RbZnCoH<sub>6</sub> [P312]
functional: DFT-PBEsol
lowest zone-center optical phonon frequency (negative if imaginary): 60.75 cm-1
mean high-frequency relative permittivity: 4.362
mean long-wavelength refractive index: 2.089

GaAl<sub>2</sub>P<sub>3</sub> [P3m1], -0.8% axial strain in the [0001] direction
functional: DFT-PBEsol
lowest zone-center optical phonon frequency (negative if imaginary): 82.23 cm-1

Fe<sub>2</sub>PtPd [Pmmm]
functional: PET-OMat-S (machine-learned potential)
lowest zone-center optical phonon frequency (negative if imaginary): 103.0 cm-1

Hf<sub>5</sub>Fe<sub>4</sub>Al [P4/mmm]
functional: DFT-PBEsol
lowest zone-center optical phonon frequency (negative if imaginary): 44.23 cm-1

Sc<sub>4</sub>RhCu<sub>2</sub>Pb [R-3m]
functional: PET-OMat-S (machine-learned potential)
lowest zone-center optical phonon frequency (negative if imaginary): 68.35 cm-1

C4HClN2S2 [P21/c], at 0.5 GPa
functional: r2SCAN+D3(BJ)
lowest zone-center optical phonon frequency (negative if imaginary): 30.34 cm-1

Nb4TiC3 [P63/mmc]
functional: MACE-MPA-0 (machine-learned potential)
lowest zone-center optical phonon frequency (negative if imaginary): 30.15 cm-1

Cu3Co4Si [I4/mmm]
functional: PET-OMat-S (machine-learned potential)
lowest zone-center optical phonon frequency (negative if imaginary): 114.8 cm-1

BaCrSe<sub>3</sub> [Pm-3m]
functional: DFT-PBEsol
remark: not the ground state
lowest zone-center optical phonon frequency (negative if imaginary): -137.1 cm-1

Na<sub>2</sub>LiNiH<sub>6</sub> [Fm-3m]
functional: DFT-PBEsol
lowest zone-center optical phonon frequency (negative if imaginary): 174.2 cm-1

CuPS<sub>2</sub> [R3m]
functional: MACE-MPA-0 (machine-learned potential)
lowest zone-center optical phonon frequency (negative if imaginary): -232.2 cm-1

Rb2SnBrI3 [I4mm]
functional: PET-OMat-S (machine-learned potential)
lowest zone-center optical phonon frequency (negative if imaginary): -28.14 cm-1

RhCu<sub>7</sub> [Fm-3m]
functional: PET-OMat-S (machine-learned potential)
lowest zone-center optical phonon frequency (negative if imaginary): 101.0 cm-1

Pb<sub>3</sub>Hg<sub>2</sub>S<sub>5</sub> [I4/mmm]
functional: MACE-MPA-0 (machine-learned potential)
lowest zone-center optical phonon frequency (negative if imaginary): -82.36 cm-1

Re<sub>3</sub>PtS<sub>4</sub>Te<sub>4</sub> [R3m]
functional: MACE-MPA-0 (machine-learned potential)
lowest zone-center optical phonon frequency (negative if imaginary): 55.90 cm-1

ordered Mg<sub>2</sub>PBr<sub>0.5</sub>Cl<sub>0.5</sub> [I-4]
functional: MACE-MPA-0 (machine-learned potential)
lowest zone-center optical phonon frequency (negative if imaginary): 44.13 cm-1